First-principles data

Formula; System; Theory; Remark; IR band intensity per simulation cell (electric field along the surface normal) [km/mol]
hydroxylated α-cristobalite SiO2(101) (single silanols, 4.9 OH/nm²); band of the O-H stretch of hydrogen-bonded OH bonded to Hf and Si (one mode per cell) at the reacting site before the step O-HfCl3* + H2Se → O-HfCl2(SeH)* + HCl (earlier: HfCl4 binds at O-H and loses Cl as HCl), computational cell 1.6 nm² in area; GGA-PBEsol; not checked against measurements; 4.1
Si(100)-(2×1), with one H on each dimer atom; "band of the symmetric Ru-C stretch of CH bonded to two C and Ru (mixed with the motion of the slab's own bonds; one mode per cell) at the reacting site after the step Si-H* + Ru(EtCp)(dmpd) → Si-Ru(EtCp)* + Hdmpd (dmpd = 2,4-dimethylpentadienyl), 1.2 nm² cell"; GGA-PBEsol; "not checked against measurements; the product may have lower forms; less sure, as it couples to atoms that were held"; 3.1